DFT results

| compound | space group | theory | lowest optical phonon at the zone centre (negative if imaginary) [cm⁻¹] | resistivity from phonons at 300 K (in the basal plane) [μΩ cm] | resistivity from phonons at 300 K (along c) [μΩ cm] | electron-phonon coupling constant λ | electrons' mean free path at 300 K [nm] |
|---|---|---|---|---|---|---|---|
| tetragonal MgSc2ZrO | P4/mmm | r2SCAN | 192.8 | 35.48 | 31.94 | 0.434 | 5.324 |